Q: What does B3LYP-D4/C-PCM give for the Si(OH)3-SiH3 + CH3CO3H reaction (aqueous Si-Si oxidation, cluster model of Si) (3 further explicit waters, etchant at 1 mol/L, multistep oxidation) (remark: this method missed its lab check)?
A: The Gibbs free energy increase at 25 °C between the two points that define the ωB97M-V barrier is 77.4 kJ/mol.

Task: estimate the rev-vdW-DF2 result for CCHCHC adsorbed on Rh(111) with an N precoverage of 4.0 nm⁻² (1.01 nm² cell) (remark: this method missed its lab check on clean surfaces).
Answer: formation energy w.r.t. CH4(g) + H2(g) 4.61 eV and adsorption energy relative to that on the clean surface (positive = destabilized) 0.64 eV

Q: What does RPBE give for Ta diffusion along the Σ9 (221)[1-10] symmetric tilt grain boundary in fcc Cu (remark: the same calculation in r2SCAN missed its lab check; may depend on the cell's width)?
A: The Ta interstitial/interstitialcy migration energy, [1-10] direction is 0.62 eV and the Ta interstitial/interstitialcy migration energy, [11-4] direction is 0.91 eV.

Task: estimate the transition-state theory on PBE0-D3(BJ) result for the gas-phase reaction InMe2(dmp) + HF → InMeF(dmp) + CH4 (dmp: 3-dimethylaminopropyl) (remark: not checked against measurements; the barrier from the reactants' complex may be much higher).
Answer: log10 of the pseudo-first-order rate coefficient (s⁻¹) at 200 °C under 100 Pa of the co-reactant 1.2, log10 of the pseudo-first-order rate coefficient (s⁻¹) at 300 °C under 100 Pa of the co-reactant 1.4 and log10 of the pseudo-first-order rate coefficient (s⁻¹) at 400 °C under 100 Pa of the co-reactant 1.6

Task: estimate the RPBE//rev-vdW-DF2 result for *CH3CH2CH2CH2 → *CH3CH2CHCH2 + *H over Mo(110).
Answer: forward barrier E_a,fwd, referenced to the adsorbed reactant 0.36 eV

Task: estimate the TASK on r²SCAN geometries result for Bi-doped 3C-SiC (F-43m) with 6.25% of the Si sites substituted (3.0×10²¹ cm⁻³) (periodic array of neutral dopants, at the undoped r2SCAN lattice, no spin-orbit coupling) (remark: the same calculation in HSE06 missed its lab check).
Answer: calculated E_g(charged) − E_g(neutral) for the undoped host with as many extra electrons in jellium -0.087 eV, conductivity effective mass of the undoped host with an equal electron concentration in jellium 0.382 m0 and bare plasma energy of the jellium-doped host at the same electron density 3.30 eV

Q: What does harmonic transition-state theory on r²SCAN+rVV10//rev-vdW-DF2 give for *CCHCHCHC → *CCHCCHC + *H over Ru(0001) (remark: the same calculation in rev-vdW-DF2 missed its lab check on barriers)?
A: The lg(k_fwd/s⁻¹) at 200 °C is 2.3, the lg(k_fwd/s⁻¹) at 300 °C is 4.2, the lg(k_fwd/s⁻¹) at 400 °C is 5.6 and the log10(k_rev/s⁻¹) at 300 °C, per site at unit coverages is 7.7.

Task: estimate the ωB97M-V//ωB97X-D3(BJ) result for the gas-phase fragmentation of precursor ion Pt(CO)2⁺ to product ion Pt(CO)⁺ and neutral CO (remark: not checked against measurements; unsure, as CCSD(T) disagrees).
Answer: dissociation energy at 0 K 2.14 eV

Task: estimate the PBE0-D3(BJ)//ωB97X-D3(BJ) result for gaseous Mg(OH)(OEt) (name: ethoxo(hydroxo)magnesium) (remark: not checked against measurements).
Answer: vertical ionization potential 9.22 eV, first adiabatic ionization energy 8.84 eV, adiabatic electron affinity (AEA) 0.47 eV and anion vertical detachment energy 1.21 eV

Q: What does r²SCAN give for Ge migration by the interstitial mechanism in TaSi2 (P6222)?
A: The μ(Ge) at the transition state is 0.0 Bohr magnetons, the saddle-point relaxation volume is 20.0 Å^3, the minimum Ge-Si distance at the transition state is 2.29 Å and the minimum Ge-Ta distance at the transition state is 2.51 Å.

Q: What does r²SCAN+rVV10 give for a surface Co atom (bonded to 7 Si, and to 2 C of the adsorbate; 0.4 Å below the adsorbate-free surface's top heavy atom; one of 3 alike) beside intact adsorbed benzene on (111)-oriented CoSi2 with a bare surface ending in the atomic planes Si, Co, Si (coverage 0.91 per nm²)?
A: The shortest Co–Si bond length is 2.22 Å, the maximum Co–Si bond length is 2.53 Å and the bond length between surface Co and adsorbate C is 2.14 Å.

Q: What does transition-state theory on HSE06-D3(BJ)//r²SCAN+rVV10 give for the reaction O-[C4H12NSi]* + WCl5 → O-WCl4* + [C4H12NSi]Cl at a full inhibitor layer of bis(dimethylamino)dimethylsilane (bound by SiMe2(NMe2)2 + H* → SiC4H12N* + C2H7N; 1.8 per nm²), less one molecule per cell, on amorphous Al2O3 with 7.2 OH per nm² (1.11 nm² cell, gas at 10 Pa) (remark: not checked against measurements; an unconfirmed saddle; one patch of a glass that a learned potential made; other bonds change too; the slab has a lower form; with estimated vibrations)?
A: The log10(r_net / s⁻¹) per site at 250 °C, competing reactions neglected is 3.0, the log10(r_net / s⁻¹) per site at 400 °C, competing reactions neglected is 4.0 and the log10(r_net / s⁻¹) per site at 550 °C, competing reactions neglected is 3.9.

Task: estimate the r²SCAN+rVV10 result for the band of the symmetric Si-H stretch of SiH3 bonded to Si (one mode per cell) at the reacting site after the step Si2H6(g) → SiH3* + SiH3* (at neighbouring atoms of two dimers in one row (bare Si and bare Ge)) on otherwise H-covered Si(001)-2×1 (2.4 nm² cell) (remark: not checked against measurements; this method's intensities are noisy on Si and Ge, and weak ones by twofold or more; the product may have lower forms).
Answer: out-of-plane IR intensity per cell 10 km/mol

Q: What does transition-state theory on HSE06-D3(BJ)//r²SCAN+rVV10 give for tricarbonyl(2,3-dimethylbutadiene)ruthenium adsorbed on a full inhibitor layer of bis(dimethylamino)dimethylsilane (bound by SiMe2(NMe2)2 + H* → SiC4H12N* + C2H7N; 2.1 per nm²) on amorphous SiO2 with 4.1×10¹⁴ OH/cm² (1.45 nm² cell) (remark: not checked against measurements; one patch of a glass that a learned potential made; the slab has a lower form; with estimated vibrations)?
A: The Arrhenius E_a for molecular desorption at 250 °C is 0.65 eV, the log10[k_des,mol (s⁻¹)] at 150 °C is 10.6 and the log10[k_des,mol (s⁻¹)] at 250 °C is 12.1.

Q: What does optB88-vdW//rev-vdW-DF2 give for atomic I adlayer on Ir(111) (1.03 nm² cell)?
A: The integral formation energy per adsorbate at 6.8 nm⁻², referred to gaseous I2 is -1.60 eV, the integral formation energy per adsorbate at 7.8 nm⁻², referred to gaseous I2 is -1.45 eV and the integral formation energy per adsorbate at 8.7 nm⁻², referred to gaseous I2 is -1.19 eV.

Q: What does binary-encounter-Bethe (BEB) theory on Hartree-Fock orbitals with an ωB97M-V threshold give for gaseous InMe2(O2CH) (name: (formato)dimethylindium) (remark: not checked against measurements)?
A: The 10 eV total electron ionisation (EI) cross-section is 0.0130 Å², the 12 eV total electron ionisation (EI) cross-section is 0.324 Å², the 15 eV total electron ionisation (EI) cross-section is 1.24 Å², the 20 eV total electron ionisation (EI) cross-section is 4.03 Å², the 30 eV total electron ionisation (EI) cross-section is 8.34 Å² and the 50 eV total electron ionisation (EI) cross-section is 12.5 Å².

Q: What does PBEsol give for orthorhombic Pca2₁ ZrO2 ((111) film at +1% biaxial strain) (remark: not checked against measurements)?
A: The a-axis lattice constant is 5.281 Å, the b is 5.070 Å and the c-axis lattice parameter is 5.086 Å.

Q: What does HSE06 ΔSCF on r²SCAN geometries give for the H-F pair (H(i)–F(O)) in m-HfO2 (charge -2, on the O site with 4 Hf at 2.14 to 2.25 Å, atom: F with 3 Hf at 2.09 to 2.33 Å and 6 O at 2.39 to 2.69 Å, part of the defect) (remark: such values missed their lab check, which had only other elements)?
A: The F 1s binding energy minus that of fluorine substituting for oxygen in charge state +1 is -2.18 eV.

Task: estimate the r²SCAN+rVV10 result for interstitial Co (Co(i)) in indium phosphide InP (remark: a lower state may be missing).
Answer: number of singly occupied orbitals in the +2 charge state 3, number of singly occupied orbitals in the +1 charge state 2, μ_Co in the PAW sphere at defect charge state q = +2 2.19 Bohr magnetons and μ_Co in the PAW sphere at defect charge state q = +1 1.79 Bohr magnetons

Q: What does RPBE on rescaled PBEsol geometries give for a free-standing (110) nanofilm (thickness 0.8 nm) of cubic intermetallic CoAl (Pm-3m) (4 atomic layers, with 8.9 Cl atoms/nm² adsorbed in an ordered layer on the top face) (remark: this method missed its lab check on elements' work functions)?
A: The electron work function W, mean of the top and bottom sides is 4.83 eV.

Q: What does PBEsol on HSE06 geometries give for interstitial H (charge +1; 2.2 Å into the amorphous InGaZnO4 from the interface; nearest its centre are H at 0.0 Å, O at 1.0 Å and O at 1.8 Å) in a stack of a-Al2O3 on a-InGaZnO4 (remark: atoms' shifts narrowly missed their lab check; one small model of the interface; includes a wider rearrangement of the stack)?
A: The defect-induced initial-state Ga 2p core-level shift for one atom 2.8 Å from the defect center is 0.34 eV, the defect-induced initial-state O 1s core-level shift for one atom 2.9 Å from the defect center is 0.32 eV, the defect-induced initial-state In 3d core-level shift for one atom 3.0 Å from the defect center is 0.20 eV, the defect-induced initial-state O 1s core-level shift for one atom 3.2 Å from the defect center is 0.13 eV, the defect-induced initial-state Al 2p core-level shift for one atom 3.2 Å from the defect center is 0.51 eV and the defect-induced initial-state O 1s core-level shift for one atom 3.3 Å from the defect center is 0.29 eV.

Task: estimate the r²SCAN+rVV10 result for non-polar orthorhombic (Pbcn) HfO2 with Y on 6.25% of the cation sites, compensating vacancies on 1.56% of the O sites and uncompensated vacancies on 1.56% of the O sites (stress-free, one quasi-random Hf30Y2O62 cell) (remark: an electronic state is unsure).
Answer: mean net Bader charge of Y 2.24 e, mean net Bader charge of Hf 2.69 e and mean net Bader charge of O -1.37 e

Task: estimate the harmonic transition-state theory on RPBE//rev-vdW-DF2 result for the dissociation step *Al(C2H5)3 → *Al(C2H5)2 + *C2H5 on the (110) facet of IrAl terminated by both Al and Ir (remark: a bond is so stretched that an adsorbate may be little more than its pieces; it probably has a faster way to split; no saddle, as the path falls straight to the products).
Answer: lg(k_fwd/s⁻¹) at 200 °C 12.8, lg(k_fwd/s⁻¹) at 300 °C 12.7 and lg(k_fwd/s⁻¹) at 400 °C 12.6

Q: What does rev-vdW-DF2 give for solid Al(C11H22N3Si2)(Me)2 (C11H22N3Si2 has SMILES C[Si](C)(C)[N-]c1cccc(N[Si](C)(C)C)n1) (molecular crystal, space group P21/c, 4 formula units per primitive cell)?
A: The Al-N bond length (avg.) is 1.955 Å, the Al-C bond length (avg.) is 1.979 Å, the closest intermolecular C···H contact is 2.63 Å, the shortest intermolecular hydrogen–hydrogen contact distance is 2.16 Å, the shortest intermolecular carbon–carbon contact distance is 3.32 Å and the closest intermolecular Al···C contact is 3.95 Å.

Q: What does CCSD(T)//PBE0-D3(BJ) give for the gas-phase reaction WF3(OH)3 → WF3(OH)2 + OH (remark: not checked against measurements)?
A: The reaction enthalpy for bond cleavage at 298 K is 363.1 kJ/mol.

Task: estimate the optB88-vdW//rev-vdW-DF2 result for atomic Mo adlayer on Si-terminated Mo3Si(110) (1.35 nm² cell) (remark: not checked against measurements).
Answer: mean formation energy per adsorbate at 0.7 per nm², against Mo(s) 1.19 eV and mean formation energy per adsorbate at 17.7 per nm², against Mo(s) 0.40 eV

Q: What does transition-state theory on r²SCAN+rVV10 (no better than guessing on published processes) give for the initial uptake of RuO4 after the inhibitor ethanethiol (100 Pa; a layer with a one-molecule gap in each cell wherever it stays) on bare TiN(100) versus amorphous Si3N4 with 4.3 NH2 and 4.3 NH per nm² (precursor at 10 Pa) (remark: this method missed its lab check on sticking probabilities; first steps on ideal surfaces, not a film's selectivity; one patch of a glass that a learned potential made; the limits are for a further step that takes 1 s or no time; the slab has a lower form; this approach missed its lab check on selectivity; uptake on TiN(100) is rough)?
A: The lower-bound estimate of the decadic logarithm of the uptake-rate ratio of TiN(100) to Si3N4 at 150 °C is 7.5, the lower-bound estimate of the decadic logarithm of the uptake-rate ratio of TiN(100) to Si3N4 at 250 °C is 6.9, the lower-bound estimate of the decadic logarithm of the uptake-rate ratio of TiN(100) to Si3N4 at 350 °C is 6.4, the upper bound of the log10 uptake-rate ratio of TiN(100) to Si3N4 at 150 °C is 10.4, the upper bound of the log10 uptake-rate ratio of TiN(100) to Si3N4 at 250 °C is 9.2 and the upper bound of the log10 uptake-rate ratio of TiN(100) to Si3N4 at 350 °C is 8.4.

Q: What does r²SCAN give for an O atom (bonded to 1 In and 3 Zn; 3.29 Å from the defect) at interstitial H (charge +1; as a hydroxyl; nearest metals Zn at 2.2 Å, Zn at 2.3 Å, In at 2.4 Å, Zn at 2.8 Å and In at 2.9 Å) in In-Zn-O in the amorphous phase (In:Zn at. ratio 1:1) (remark: not checked against measurements; a learned potential made the glass; without the cell's charged background, about 0.2 eV higher per unit of positive charge; with the core hole its sign may differ)?
A: The initial-state O 1s binding energy relative to the average for oxygen in the defect-free film is 0.22 eV and the O 1s binding energy shift without final-state effects, relative to the same atom in the absence of the defect is 0.28 eV.

Task: estimate the r²SCAN result for a single O2 molecule in an interstitial position in low-density (5.53 g/cm³) amorphous InGaZnO4 (charge 0, as a triplet O2 molecule, with O bonded to no metal, and O bonded to no metal) (remark: a learned potential made the glass).
Answer: O–O bond distance 1.212 Å, ω_max of the defect (harmonic, host fixed) 1529 1/cm and ⟨q_Bader⟩ of those O atoms -0.05 e

Task: estimate the r²SCAN-D4//ωB97X-D3(BJ) result for dissociative electron capture by gaseous SiHClI to give SiHI + Cl⁻ (remark: not checked against measurements).
Answer: reaction threshold energy from thermochemistry at 0 K 0.05 eV

Q: What does transition-state theory on optB88-vdW//r²SCAN+rVV10 give for tetrakis(dimethylamido)hafnium adsorbed on a full inhibitor layer of (dimethylamino)trimethylsilane (bound by SiMe3(NMe2) + H* → SiC3H9* + C2H7N; 3.4 per nm²), less one molecule per cell, on amorphous TiO2 with 4.1×10¹⁴ OH/cm² (1.46 nm² cell) (remark: not checked against measurements; one patch of a glass that a learned potential made; with estimated vibrations)?
A: The Arrhenius E_a for molecular desorption at 250 °C is 1.05 eV, the log10[k_des,mol (s⁻¹)] at 150 °C is 6.6, the log10[k_des,mol (s⁻¹)] at 250 °C is 9.0 and the log10[k_des,mol (s⁻¹)] at 350 °C is 10.6.

Task: estimate the PBE0-D3(BJ)//ωB97X-D3(BJ) result for dissociative attachment of an electron to an isolated P(NH2) molecule yielding NH2⁻ and atomic P (remark: not checked against measurements; a ground state's spin is unsure).
Answer: reaction threshold energy from thermochemistry at 0 K 2.65 eV